DFT results

formation of RuH(SiCl<sub>3</sub>)(tmm)(CO)<sub>2</sub> from Ru(tmm)(CO)<sub>2</sub> and SiHCl<sub>3</sub> via gas-phase oxidative addition, tmm: trimethylenemethane
functional: ωB97X-D3(BJ)
remark: a species has a lower, rearranged form; the bond is only partly broken in the product
Hirshfeld charge on the Ru in the product: 0.28 e